CsNaFe$_{2}$O$_{4}$ (space group #4), transition: Néel / r2SCAN fit to orders, Monte Carlo / Néel point from a spin-model fit to magnetic orders: 1144 K
CoFeF$_{6}$ (space group #2) / r2SCAN+U fit to orders, Monte Carlo / Néel point from a spin-model fit to magnetic orders: 516 K
VCl2 (space group P-31c), transition: Néel / r2SCAN+U+rVV10 fit to orders, Monte Carlo / Néel point from a spin-model fit to magnetic orders: 178 K [measured: VCl2 (CdI2 type, P-3m1): Néel temperature 36 K (120 degree spiral order)]
beta-sodium ferrite, transition: Néel / r2SCAN+U fit to orders, Monte Carlo / Néel point from a spin-model fit to magnetic orders: 709 K [measured: Néel temperature 723 K (β, orthorhombic)]
K$_{2}$HgPdF$_{6}$ (space group #14), transition: Néel / r2SCAN fit to orders, Monte Carlo / Néel point from a spin-model fit to magnetic orders: 38 K
LiFeS2 (space group I-42d), transition: Néel / r2SCAN fit to orders, Monte Carlo / Néel point from a spin-model fit to magnetic orders: 1134 K
KMn(CO3)2 (space group P-1) / r2SCAN+U fit to orders, Monte Carlo / Néel point from a spin-model fit to magnetic orders: 29 K
HTT La$_{2}$NiO$_{4}$ / r2SCAN+U fit to orders, Monte Carlo / Néel point from a spin-model fit to magnetic orders: 195 K [measured: La2NiO4 (orthorhombic Bmab, Cmce): Néel temperature 327 K (oxygen excess near zero, sample dependent)]